Formula; System; Method; Remark; Result
clean monoclinic HfO2(-111) surface; "band of the symmetric C-H stretch of CH3 bonded to Si (the lower in wavenumber of 2 such; one mode per cell) at the reacting site after the step SiMe3Cl → SiMe3* + Cl*, slab model with a cell area of 1.3 nm²"; DFT (PBEsol); the product may have lower forms; mean length of the stretching bonds 1.111 Å
SiO2(101) (α-cristobalite, 4.9 single silanols/nm²); band of the O-H stretch of OH bonded to Si (one mode per cell) at the reacting site before the step O-MoOCl3* + H → O-MoOCl2* + HCl (earlier: MoOCl4 binds at O-H and loses Cl as HCl), slab model with a cell area of 1.6 nm²; r2SCAN+rVV10; -; "mean length of the stretching bonds 0.962 Å; Cartesian force constant between the bond's two atoms (along the bond) 49.7 eV/Å²"
bare Ru(0001) surface; band of the symmetric C-H stretch of CH3 bonded to C (one mode per cell) at the reacting site before the step Et* → CH2=CH2* + H* (earlier: Et is adsorbed alone), slab model with a cell area of 1.0 nm²; rev-vdW-DF2; -; mean length of the stretching bonds 1.104 Å
bare Mo(110) surface; "band of the C-H stretch of CH3 bonded to C (the higher in wavenumber of 2 such; one mode per cell) at the reacting site before the step Et* + H* → C2H6 (earlier: C2H6 dissociates at a bond to H), slab model with a cell area of 1.1 nm²"; DFT (PBEsol); -; mean length of the stretching bonds 1.101 Å
(0001)-oriented α-Al2O3 with a hydroxylated surface (15.3 bridging OH sites/nm²); "band of the O-H stretch of hydrogen-bonded OH bonded to two Al (the 2nd highest in wavenumber of 4 such; one mode per cell) at the reacting site after the step O-H* + (O)2HfCl2* → (O)3HfCl* + HCl (earlier: HfCl4 binds at O-H and loses Cl as HCl, then the grafted group loses Cl as HCl to another O-H), slab model with a cell area of 1.4 nm²"; rev-vdW-DF2; the product may have lower forms; mean length of the stretching bonds 0.974 Å
clean (2 × 1) Si(001) surface; band of the Si-H stretch of SiH2 bonded to Cl and Ge (2 modes per cell) at the reacting site after the step SiH3Cl(g) → SiH2Cl* + H* (at the two atoms of one dimer (bare Si and bare Ge)), slab model with a cell area of 2.4 nm²; rev-vdW-DF2; the product may have lower forms; mean length of the stretching bonds 1.495 Å
amorphous InGaZnO4 with a surface OH density of 6.9 nm⁻²; "band of the Ga-O stretch of O bonded to Ga and Ti (mixed with the Ti-O stretch of OH bonded to Ga and Ti; Ti-Cl stretch of Cl bonded to Ti; one mode per cell) at the reacting site after the step O-H* + TiCl4 → O-TiCl3* + HCl, slab model with a cell area of 1.2 nm²"; r2SCAN+rVV10; "one small patch, and a learned potential made the glass; the product may have lower forms"; "mean length of the stretching bonds 1.882 Å; Cartesian force constant between the bond's two atoms (along the bond) 8.7 eV/Å²; share of the named motion in the band 51 %"
bare Ge(100), with buckled dimers (p(2×2)); band of the symmetric C-H stretch of CH3 bonded to Si (3 modes per cell) at the reacting site after the step SiMe3(NMe2) → SiMe3* + NMe2*, 1.3 nm² cell; rev-vdW-DF2; the product may have lower forms; mean length of the stretching bonds 1.104 Å
(0001) surface of β-Si3N4 bearing 6.0 NH2 and 6.0 NH per square nanometer; "band of the antisymmetric Si-N stretch of NH2 bonded to two Si (one mode per cell) at the reacting site before the step N-MoCl4* + NH3 → N-MoCl3(NH2)* + HCl (earlier: MoCl5 binds at N-H and loses Cl as HCl; one surface proton had also moved), slab model with a cell area of 1.5 nm²"; DFT (PBEsol); -; mean length of the stretching bonds 1.829 Å
clean AlAs (110); "band of the C-C stretch of CH3 bonded to C (the lower in wavenumber of 2 such; one mode per cell) at the reacting site after the step AsH2C(CH3)3(g) → AsHC(CH3)3* + H* (at two bonded surface atoms (bare Al and bare As)), slab model with a cell area of 1.4 nm²"; r2SCAN+rVV10; the product may have lower forms; "mean length of the stretching bonds 1.524 Å; Cartesian force constant between the bond's two atoms (along the bond) 17.4 eV/Å²"
bare Rh(111) surface; band of the C-C stretch of CH3 bonded to C (one mode per cell) at the reacting site before the step Et* + H* → C2H6 (earlier: C2H6 dissociates at a bond to H), slab model with a cell area of 1.0 nm²; r2SCAN+rVV10; -; "mean length of the stretching bonds 1.517 Å; Cartesian force constant between the bond's two atoms (along the bond) 18.4 eV/Å²; share of the named motion in the band 77 %"
θ_O = 0.5 ML on W(110), threefold hollow sites, (2×1); band of the symmetric Si-C stretch of CH3 bonded to Si (one mode per cell) at the reacting site after the step SiMe3(NMe2) → SiMe3* + NMe2*, slab model with a cell area of 1.1 nm²; DFT (PBEsol); the product may have lower forms; mean length of the stretching bonds 1.862 Å